Simulation summary

Boltzmann equation in r²SCAN, with Cu's mass set to 39.3 predicts that chalcopyrite CuBSe2 (temperature: 300, mass of: Cu, mass: 39.3) has a Tr(κ_ph)/3 at T = 300 K from the phonon Boltzmann equation at the r2SCAN level, with one atomic species assigned a different mass of 10.40 W/mK, a largest eigenvalue of κ_lat (r2SCAN, phonon BTE, T = 300 K, one element's mass altered) of 10.99 W/mK, a κ_lat along the lowest-conductivity axis (T = 300 K, BTE, r²SCAN, mass of one atomic species changed) of 10.11 W/mK, a κ_L,max/κ_L,min at 300 K (r²SCAN, BTE, mass of one element modified) of 1.09, an isotopically pure average lattice thermal conductivity at 300 K (r2SCAN, BTE, one element's mass changed) of 10.85 W/mK and a r²SCAN BTE mode-averaged phonon linewidth normalized by frequency at 300 K with mass substitution on one element of 1.10 %.